CuYLi₂As₂ (P3m1) by r2SCAN -> total magnetic moment per atom 0.00 μ_B/atom
SrYFeO4 (Pmma) by r2SCAN+U -> formation enthalpy -2.89 eV per atom